CoRuRh2Ir4 (space group P2/m); r2SCAN + SOC; m_orb(Co) for M ∥ [1 0 −0.06]: 0.067 μB; m_orb(Co) for M ∥ [0.55 0 1]: 0.084 μB
MoBr₃ (space group P6₃/mcm, No. 193); r2SCAN + SOC; m_orb(Mo) for M ∥ c: -0.012 μB; Mo orbital moment for magnetization along [1 1̄ 0]: -0.011 μB
TaCr₂B₆ (space group P6/mmm, No. 191); r2SCAN + SOC; orbital moment of Cr for a-axis magnetisation: 0.010 μB
Y2CrPt3Si4 (space group P-4m2); r2SCAN + SOC; m_orb(Y) for M ∥ c: -0.011 μB; m_orb(Cr) for M ∥ c: 0.025 μB
CaTiSb (space group P4/nmm, No. 129); r2SCAN + SOC; m_orb(Ti) for M ∥ c: -0.016 μB
CoRh₂Pt (space group P4/mmm, No. 123); r2SCAN + SOC; m_orb(Co) for M ∥ c: 0.064 μB; m_orb(Rh) for M ∥ c: 0.048 μB; m_orb(Pt) for M ∥ c: 0.020 μB; orbital moment of Rh for a-axis magnetisation: 0.056 μB; orbital moment of Pt for a-axis magnetisation: 0.021 μB
Co₄Ni₁₅Pt (space group P4/mmm, No. 123); r2SCAN + SOC; m_orb(Pt) for M ∥ c: 0.103 μB; orbital moment of Pt for a-axis magnetisation: 0.105 μB
VCrRhPt (space group I-4m2); r2SCAN + SOC; m_orb(Cr) for M ∥ c: 0.003 μB; orbital moment of Cr for a-axis magnetisation: 0.012 μB
CrMnRh₂ (space group P4/mmm, No. 123); r2SCAN + SOC; m_orb(Cr) for M ∥ c: -0.002 μB; m_orb(Mn) for M ∥ c: 0.018 μB; m_orb(Rh) for M ∥ c: 0.006 μB; orbital moment of Cr for a-axis magnetisation: 0.009 μB; orbital moment of Mn for a-axis magnetisation: 0.021 μB
V₂CrFe (space group P4/mmm, No. 123); r2SCAN + SOC; m_orb(Cr) for M ∥ c: -0.005 μB; m_orb(Fe) for M ∥ c: 0.039 μB; orbital moment of Cr for a-axis magnetisation: -0.005 μB; orbital moment of Fe for a-axis magnetisation: 0.040 μB
VCrAl (space group I4mm); r2SCAN + SOC; m_orb(Cr) for M ∥ c: -0.007 μB; orbital moment of Cr for a-axis magnetisation: -0.004 μB
Ca3Ni7Pd2 (space group R-3m); r2SCAN + SOC; orbital moment of Pd for a-axis magnetisation: 0.011 μB
CaMnFeC₂ (space group I4̄m2, No. 119); r2SCAN + SOC; m_orb(Mn) for M ∥ c: 0.017 μB; m_orb(Fe) for M ∥ c: 0.019 μB; orbital moment of Mn for a-axis magnetisation: 0.016 μB
Zr2VAg (space group P4/mmm); r2SCAN + SOC; m_orb(Zr) for M ∥ c: -0.012 μB; orbital moment of Zr for a-axis magnetisation: -0.010 μB
FeNiZn₂ (space group P4/mmm, No. 123); r2SCAN + SOC; m_orb(Fe) for M ∥ c: 0.060 μB; orbital moment of Fe for a-axis magnetisation: 0.067 μB
AgMnSnS₄ (space group Imma, No. 74); r2SCAN + SOC; m_orb(Mn) for M ∥ c: -0.005 μB; orbital moment of Mn for a-axis magnetisation: 0.003 μB